DFT results

Task: estimate the r2SCAN result for AgAu9Sn2 in P-1.
Answer: mean atoms-in-molecules (AIM) charge on Ag 0.24 e, mean atoms-in-molecules (AIM) charge on Au -0.21 e and mean atoms-in-molecules (AIM) charge on Sn 0.83 e

Task: estimate the r2SCAN result for rhombohedral Co4 Ga1 Ge1 Mn2 in R-3m.
Answer: mean atoms-in-molecules (AIM) charge on Mn 0.56 e, mean atoms-in-molecules (AIM) charge on Co -0.32 e, mean atoms-in-molecules (AIM) charge on Ga 0.22 e and mean atoms-in-molecules (AIM) charge on Ge -0.07 e